Relaxed structures from a DFT study of Te on P's site at the Ga core of the Lomer edge dislocation in GaP (F-43m)

They can include metastable forms and reference structures, such as a clean host or a free molecule. Learned potentials proposed many of the starting structures, and made any amorphous part.

The defect in the dipole's cell (Ga280P279Te, net moment 1 μB), relaxed in r2SCAN:
560
Lattice="19.1433 -19.3605 -1.9294 19.1434 19.3605 1.9258 0 0 15.4207" pbc="T T T"
Ga 19.153 -17.301 -0.002
P 17.364 -15.854 -0.002
P 21.171 -15.918 -0.001
Ga 19.656 -11.763 0
Ga 23.486 -11.802 0.002
Ga 15.906 -11.668 -0.001
Ga 12.144 -11.508 -0.001
P 25.482 -10.452 0.002
P 21.593 -10.382 -0.001
P 10.207 -10.252 -0.001
P 14.075 -10.258 -0.001
P 17.818 -10.332 -0.001
Ga 8.294 -6.415 -0.001
Ga 12.12 -6.415 -0.001
Ga 15.877 -6.31 -0.001
Ga 19.605 -6.224 -0.001
Ga 23.463 -6.206 -0.002
Ga 27.387 -6.134 -0.001
Ga 31.315 -6.134 -0.002
P 10.207 -5.16 0
P 6.457 -5.024 0
P 13.957 -5.024 -0.001
P 17.668 -4.847 0
P 21.479 -4.829 -0.002
P 25.366 -4.773 -0.002
P 33.336 -4.773 -0.003
P 29.351 -4.678 -0.003
Ga 8.993 -1.193 -0.006
Ga 11.422 -1.193 -0.006
Ga 5.265 -0.831 0.018
Ga 15.15 -0.831 0.017
Ga 1.438 -0.722 0.001
Ga 18.977 -0.722 0
Ga 22.853 -0.67 -0.001
Ga 35.849 -0.67 -0.003
Ga 26.785 -0.58 -0.003
Ga 31.916 -0.579 -0.003
P 7.361 0.461 0.045
P 13.054 0.461 0.045
P 18.777 -18.646 1.926
Ga 21.389 -14.551 1.926
Ga 17.585 -14.499 1.926
P 23.4 -13.201 1.926
P 19.544 -13.13 1.926
P 15.834 -12.991 1.926
Ga 10.207 -8.964 1.927
Ga 14.068 -8.967 1.927
Ga 17.825 -8.994 1.927
Ga 21.604 -8.993 1.927
Ga 25.483 -9.021 1.929
Ga 29.351 -9.029 1.929
P 8.273 -7.702 1.927
P 12.141 -7.702 1.927
P 15.947 -7.623 1.927
P 19.694 -7.591 1.927
P 23.534 -7.609 1.927
P 27.415 -7.571 1.926
Ga 10.207 -3.881 1.927
Ga 6.574 -3.717 1.926
Ga 13.84 -3.717 1.926
Ga 17.489 -3.497 1.932
Ga 21.304 -3.453 1.926
Ga 25.241 -3.371 1.926
Ga 33.461 -3.37 1.925
Ga 29.351 -3.237 1.925
P 8.45 -2.426 1.926
P 11.964 -2.427 1.927
P 4.896 -2.15 1.944
P 15.518 -2.149 1.943
P 19.3 -2.069 1.928
P 23.159 -2.034 1.927
P 35.543 -2.033 1.925
P 27.163 -1.926 1.925
P 31.539 -1.926 1.925
Ga 7.824 1.838 1.939
Ga 12.59 1.839 1.939
Ga 3.86 2.007 1.93
Ga 16.555 2.007 1.928
Ga 20.405 2.059 1.926
Ga 24.17 2.124 1.925
Ga 34.53 2.124 1.924
Ga 27.699 2.568 1.926
Ga 30.999 2.566 1.924
P 5.968 3.332 1.935
P 14.446 3.332 1.935
P 18.387 3.442 1.928
P 22.193 3.507 1.926
P 25.758 3.773 1.925
P 32.941 3.771 1.924
P 29.35 4.116 1.925
Ga 8.257 7.44 1.947
Ga 12.158 7.44 1.947
Ga 16.072 7.559 1.931
Ga 19.901 7.598 1.927
Ga 23.651 7.693 1.926
Ga 27.413 7.853 1.925
P 10.207 8.884 1.931
P 14.076 8.909 1.932
P 17.964 8.979 1.927
P 21.739 9.029 1.926
P 25.482 9.102 1.926
Ga 19.953 13.137 1.926
Ga 23.681 13.051 1.926
Ga 16.096 13.155 1.927
P 18.078 14.532 1.926
P 21.889 14.514 1.927
P 10.209 2.985 1.962
Ga 19.158 -17.3 3.853
P 17.367 -15.854 3.853
P 21.177 -15.919 3.853
Ga 19.658 -11.764 3.853
Ga 23.49 -11.803 3.852
Ga 15.907 -11.668 3.853
Ga 12.145 -11.508 3.854
P 25.488 -10.459 3.852
P 21.595 -10.384 3.853
P 10.207 -10.253 3.854
P 14.075 -10.259 3.854
P 17.819 -10.333 3.853
Ga 8.295 -6.414 3.855
Ga 12.119 -6.413 3.855
Ga 15.874 -6.309 3.854
Ga 19.604 -6.224 3.855
Ga 23.46 -6.203 3.853
Ga 27.387 -6.132 3.853
Ga 31.315 -6.132 3.852
P 10.207 -5.157 3.855
P 6.459 -5.022 3.855
P 13.955 -5.023 3.854
P 17.667 -4.847 3.858
P 21.477 -4.827 3.854
P 25.365 -4.772 3.853
P 33.337 -4.772 3.852
P 29.351 -4.676 3.852
Ga 8.996 -1.188 3.854
Ga 11.418 -1.188 3.854
Ga 5.309 -0.795 3.858
Ga 15.105 -0.794 3.857
Ga 1.452 -0.717 3.856
Ga 18.963 -0.717 3.854
Ga 22.847 -0.668 3.854
Ga 35.855 -0.668 3.852
Ga 26.783 -0.58 3.853
Ga 31.918 -0.579 3.852
P 7.418 0.511 3.858
P 12.995 0.511 3.858
P 3.509 0.664 3.857
P 16.906 0.664 3.856
P 20.781 0.714 3.854
P 24.658 0.798 3.853
P 34.044 0.798 3.852
P 28.23 1.292 3.853
P 30.467 1.29 3.852
Ga 10.208 4.459 3.881
Ga 6.145 4.722 3.861
Ga 14.27 4.722 3.861
Ga 18.169 4.81 3.855
Ga 21.972 4.862 3.853
Ga 25.659 5.092 3.853
Ga 33.04 5.091 3.852
Ga 29.35 5.361 3.852
P 8.245 5.972 3.858
P 12.17 5.972 3.858
P 16.157 6.16 3.855
P 20.013 6.232 3.853
P 23.722 6.37 3.853
P 27.419 6.572 3.853
P 31.282 6.572 3.852
Ga 14.075 10.34 3.859
Ga 17.954 10.367 3.855
Ga 21.733 10.367 3.854
Ga 25.49 10.394 3.853
P 23.611 11.738 3.853
P 12.143 11.79 3.856
P 16.024 11.752 3.855
P 19.864 11.77 3.855
Ga 18.254 15.908 3.854
Ga 22.069 15.864 3.859
P 20.258 17.291 3.856
P 18.777 -18.646 5.78
Ga 21.389 -14.551 5.779
Ga 17.585 -14.499 5.781
P 23.4 -13.201 5.779
P 19.544 -13.129 5.78
P 15.834 -12.991 5.781
Ga 10.207 -8.964 5.782
Ga 14.067 -8.967 5.781
Ga 17.824 -8.994 5.78
Ga 21.604 -8.995 5.78
Ga 25.483 -9.021 5.775
Ga 29.351 -9.029 5.776
P 8.273 -7.703 5.782
P 12.141 -7.703 5.781
P 15.946 -7.624 5.781
P 19.695 -7.593 5.78
P 23.534 -7.61 5.779
P 27.415 -7.571 5.779
Ga 10.207 -3.877 5.782
Ga 6.575 -3.715 5.782
Ga 13.839 -3.715 5.782
Ga 17.477 -3.486 5.781
Ga 21.3 -3.452 5.781
Ga 25.239 -3.37 5.781
Ga 33.463 -3.37 5.779
Ga 29.351 -3.236 5.78
P 8.449 -2.424 5.782
P 11.965 -2.425 5.782
P 4.911 -2.133 5.782
P 15.503 -2.133 5.781
P 19.294 -2.066 5.781
P 23.156 -2.033 5.781
P 35.546 -2.033 5.779
P 27.162 -1.926 5.78
P 31.54 -1.926 5.78
Ga 7.85 1.835 5.782
Ga 12.564 1.835 5.781
Ga 3.874 2.014 5.783
Ga 16.54 2.014 5.781
Ga 20.399 2.061 5.781
Ga 24.168 2.124 5.78
Ga 34.532 2.124 5.779
Ga 27.699 2.568 5.781
Ga 31 2.566 5.779
P 10.208 2.98 5.783
P 5.984 3.331 5.782
P 14.431 3.331 5.781
P 18.381 3.442 5.782
P 22.19 3.507 5.781
P 25.758 3.772 5.78
P 32.941 3.771 5.779
P 29.35 4.116 5.78
Ga 8.266 7.423 5.782
Ga 12.149 7.424 5.782
Ga 16.068 7.558 5.782
Ga 19.9 7.597 5.781
Ga 23.65 7.693 5.78
Ga 27.413 7.852 5.78
P 10.207 8.88 5.782
P 14.07 8.902 5.782
P 17.962 8.977 5.781
P 21.738 9.028 5.781
P 25.482 9.102 5.78
Ga 19.954 13.137 5.783
Ga 23.684 13.052 5.781
Ga 16.098 13.158 5.782
P 18.081 14.534 5.782
P 21.891 14.513 5.785
Ga 19.153 -17.301 7.708
P 17.364 -15.854 7.708
P 21.171 -15.918 7.706
Ga 19.656 -11.763 7.707
Ga 23.486 -11.802 7.703
Ga 15.906 -11.668 7.708
Ga 12.144 -11.508 7.709
P 25.482 -10.452 7.702
P 21.593 -10.383 7.707
P 10.207 -10.253 7.709
P 14.075 -10.259 7.708
P 17.818 -10.332 7.708
Ga 8.295 -6.414 7.709
Ga 12.12 -6.414 7.708
Ga 15.874 -6.309 7.708
Ga 19.605 -6.224 7.706
Ga 23.462 -6.206 7.707
Ga 27.387 -6.133 7.706
Ga 31.315 -6.134 7.706
P 10.207 -5.158 7.708
P 6.459 -5.023 7.709
P 13.956 -5.023 7.708
P 17.667 -4.848 7.704
P 21.478 -4.829 7.707
P 25.365 -4.773 7.708
P 33.336 -4.773 7.706
P 29.351 -4.678 7.708
Ga 8.996 -1.188 7.71
Ga 11.418 -1.187 7.71
Ga 5.309 -0.795 7.707
Ga 15.105 -0.794 7.706
Ga 1.452 -0.716 7.71
Ga 18.963 -0.716 7.708
Ga 22.847 -0.668 7.708
Ga 35.855 -0.668 7.706
Ga 26.783 -0.579 7.707
Ga 31.918 -0.579 7.707
P 7.418 0.51 7.705
P 12.996 0.511 7.705
P 3.508 0.664 7.708
P 16.905 0.664 7.706
P 20.781 0.714 7.708
P 24.658 0.798 7.708
P 34.043 0.798 7.707
P 28.23 1.292 7.708
P 30.467 1.29 7.707
Ga 10.208 4.461 7.684
Ga 6.145 4.722 7.703
Ga 14.27 4.722 7.702
Ga 18.169 4.81 7.708
Ga 21.972 4.862 7.708
Ga 25.659 5.092 7.708
Ga 33.04 5.091 7.707
Ga 29.35 5.361 7.707
P 8.244 5.972 7.706
P 12.171 5.972 7.705
P 16.158 6.16 7.708
P 20.013 6.232 7.708
P 23.722 6.37 7.708
P 27.419 6.572 7.708
P 31.282 6.572 7.707
Ga 14.075 10.339 7.705
Ga 17.953 10.366 7.707
Ga 21.733 10.367 7.708
Ga 25.49 10.393 7.708
P 23.611 11.737 7.708
P 12.143 11.789 7.708
P 16.024 11.751 7.708
P 19.863 11.768 7.708
Ga 18.258 15.909 7.709
Ga 22.08 15.875 7.709
P 20.263 17.294 7.709
P 18.767 -18.648 9.634
Ga 21.381 -14.551 9.632
Ga 17.582 -14.499 9.636
P 23.394 -13.197 9.633
P 19.54 -13.127 9.635
P 15.832 -12.99 9.636
Ga 10.207 -8.964 9.637
Ga 14.068 -8.967 9.636
Ga 17.825 -8.994 9.636
Ga 21.604 -8.995 9.635
Ga 25.486 -9.025 9.634
Ga 29.351 -9.028 9.63
P 8.273 -7.702 9.637
P 12.141 -7.702 9.636
P 15.947 -7.624 9.636
P 19.695 -7.591 9.635
P 23.536 -7.612 9.635
P 27.415 -7.572 9.635
Ga 10.207 -3.882 9.636
Ga 6.574 -3.717 9.637
Ga 13.841 -3.718 9.637
Ga 17.489 -3.497 9.63
Ga 21.304 -3.454 9.635
Ga 25.241 -3.371 9.635
Ga 33.461 -3.371 9.634
Ga 29.351 -3.237 9.634
P 8.45 -2.427 9.637
P 11.964 -2.427 9.637
P 4.896 -2.15 9.621
P 15.518 -2.149 9.62
P 19.3 -2.07 9.633
P 23.159 -2.034 9.635
P 35.542 -2.034 9.633
P 27.163 -1.927 9.635
P 31.539 -1.927 9.635
Ga 7.821 1.837 9.624
Ga 12.592 1.838 9.623
Ga 3.86 2.007 9.635
Ga 16.555 2.007 9.633
Ga 20.405 2.059 9.636
Ga 24.17 2.124 9.636
Ga 34.53 2.124 9.634
Ga 27.699 2.568 9.636
Ga 30.999 2.566 9.634
P 10.21 2.984 9.601
P 5.967 3.332 9.629
P 14.446 3.332 9.629
P 18.387 3.442 9.635
P 22.193 3.507 9.636
P 25.758 3.773 9.635
P 32.94 3.771 9.635
P 29.35 4.117 9.635
Ga 8.256 7.44 9.618
Ga 12.158 7.44 9.617
Ga 16.071 7.559 9.632
Ga 19.901 7.598 9.634
Ga 23.651 7.693 9.635
Ga 27.413 7.852 9.635
P 10.207 8.883 9.633
P 14.076 8.909 9.632
P 17.964 8.978 9.635
P 21.739 9.029 9.635
P 25.482 9.102 9.635
Ga 19.953 13.136 9.634
Ga 23.683 13.051 9.635
Ga 16.096 13.155 9.636
P 18.079 14.532 9.636
P 21.89 14.513 9.631
Ga 10.208 4.584 11.38
Ga 5.264 -0.831 11.548
Ga 15.151 -0.831 11.547
P 7.361 0.46 11.519
P 13.053 0.461 11.518
Ga 6.129 4.717 11.546
Ga 14.287 4.717 11.545
P 8.224 5.994 11.549
P 12.192 5.995 11.549
Ga 19.134 -17.303 11.563
P 17.352 -15.853 11.564
P 21.139 -15.912 11.563
Ga 19.657 -11.764 11.564
Ga 23.489 -11.803 11.563
Ga 15.907 -11.668 11.564
Ga 12.145 -11.508 11.564
P 25.488 -10.46 11.562
P 21.595 -10.384 11.563
P 10.207 -10.253 11.564
P 14.075 -10.258 11.564
P 17.819 -10.333 11.564
Ga 8.294 -6.415 11.565
Ga 12.12 -6.415 11.564
Ga 15.877 -6.31 11.564
Ga 19.605 -6.224 11.563
Ga 23.463 -6.206 11.563
Ga 27.387 -6.134 11.563
Ga 31.314 -6.134 11.562
P 10.207 -5.16 11.564
P 6.457 -5.024 11.564
P 13.958 -5.024 11.564
P 17.668 -4.847 11.562
P 21.48 -4.829 11.563
P 25.366 -4.773 11.563
P 33.336 -4.773 11.562
P 29.351 -4.677 11.563
Ga 8.993 -1.193 11.569
Ga 11.421 -1.193 11.569
Ga 1.438 -0.722 11.564
Ga 18.977 -0.722 11.562
Ga 22.853 -0.67 11.563
Ga 35.848 -0.67 11.561
Ga 26.785 -0.58 11.562
Ga 31.916 -0.58 11.562
P 3.489 0.657 11.561
P 16.925 0.658 11.559
P 20.791 0.712 11.562
P 24.663 0.797 11.562
P 34.039 0.797 11.561
P 28.231 1.292 11.563
P 30.467 1.29 11.562
Ga 18.176 4.809 11.561
Ga 21.975 4.862 11.563
Ga 25.661 5.092 11.563
Ga 33.039 5.091 11.562
Ga 29.35 5.361 11.563
P 16.164 6.163 11.562
P 20.017 6.234 11.562
P 23.724 6.371 11.563
P 27.419 6.573 11.563
P 31.281 6.573 11.562
Ga 14.072 10.336 11.563
Ga 17.953 10.366 11.563
Ga 21.732 10.367 11.563
Ga 25.49 10.394 11.563
P 16.022 11.749 11.564
P 23.61 11.737 11.563
P 12.143 11.788 11.564
P 19.863 11.769 11.563
Ga 18.254 15.907 11.563
Ga 22.069 15.864 11.558
P 20.258 17.291 11.561
P 18.767 -18.648 13.492
Ga 21.381 -14.551 13.493
Ga 17.582 -14.499 13.492
P 23.394 -13.197 13.493
P 19.54 -13.127 13.492
P 15.832 -12.99 13.492
Ga 10.207 -8.964 13.492
Ga 14.068 -8.967 13.492
Ga 17.826 -8.994 13.491
Ga 21.605 -8.995 13.491
Ga 25.486 -9.025 13.491
Ga 29.351 -9.028 13.495
P 8.273 -7.702 13.492
P 12.141 -7.702 13.492
P 15.948 -7.624 13.492
P 19.695 -7.591 13.491
P 23.536 -7.612 13.49
P 27.415 -7.572 13.491
Ga 10.207 -3.885 13.492
Ga 6.569 -3.72 13.492
Ga 13.845 -3.72 13.492
Ga 17.488 -3.496 13.491
Ga 21.305 -3.455 13.491
Ga 25.242 -3.371 13.491
Ga 33.46 -3.371 13.49
Ga 29.351 -3.237 13.491
P 8.448 -2.432 13.492
P 11.966 -2.432 13.492
P 4.896 -2.146 13.493
P 15.518 -2.146 13.492
P 19.302 -2.071 13.491
P 23.16 -2.035 13.491
P 35.541 -2.034 13.489
P 27.164 -1.927 13.49
P 31.538 -1.927 13.49
Ga 7.506 1.684 13.492
Ga 12.909 1.683 13.491
Ga 3.805 2.001 13.493
Ga 16.61 2.001 13.491
Ga 20.424 2.057 13.491
Ga 24.177 2.123 13.491
Ga 34.523 2.123 13.49
Ga 27.701 2.568 13.491
Ga 30.997 2.567 13.489
Te 10.208 2.873 13.492
P 5.884 3.358 13.493
P 14.53 3.358 13.492
P 18.419 3.448 13.492
P 22.204 3.509 13.491
P 25.762 3.774 13.491
P 32.937 3.772 13.49
P 29.35 4.118 13.49
Ga 8.271 7.433 13.492
Ga 12.143 7.434 13.492
Ga 16.069 7.557 13.492
Ga 19.9 7.597 13.491
Ga 23.65 7.693 13.491
Ga 27.413 7.853 13.491
P 10.207 8.886 13.492
P 14.07 8.901 13.492
P 17.962 8.977 13.491
P 21.738 9.029 13.491
P 25.482 9.102 13.491
Ga 19.953 13.136 13.491
Ga 23.681 13.051 13.49
Ga 16.096 13.155 13.492
P 18.078 14.532 13.491
P 21.889 14.513 13.489
P 3.489 0.657 15.425
P 16.926 0.657 15.423
P 20.791 0.712 15.42
P 24.663 0.797 15.419
P 34.039 0.797 15.418
P 28.231 1.292 15.419
P 30.467 1.29 15.417
Ga 6.128 4.717 15.44
Ga 14.287 4.717 15.439
Ga 18.176 4.809 15.422
Ga 21.975 4.862 15.419
Ga 25.661 5.092 15.419
Ga 33.039 5.091 15.418
Ga 29.35 5.361 15.418
P 8.223 5.995 15.436
P 12.192 5.996 15.436
P 16.163 6.164 15.422
P 20.017 6.234 15.42
P 23.724 6.371 15.419
P 27.419 6.573 15.418
P 31.281 6.573 15.418
Ga 14.072 10.336 15.421
Ga 17.953 10.366 15.419
Ga 21.732 10.367 15.419
Ga 25.489 10.394 15.418
P 16.022 11.749 15.419
P 23.61 11.737 15.418
P 12.143 11.789 15.42
P 19.862 11.77 15.419
Ga 18.253 15.906 15.419
Ga 22.07 15.865 15.419
P 20.256 17.29 15.419
Ga 10.208 4.586 15.602
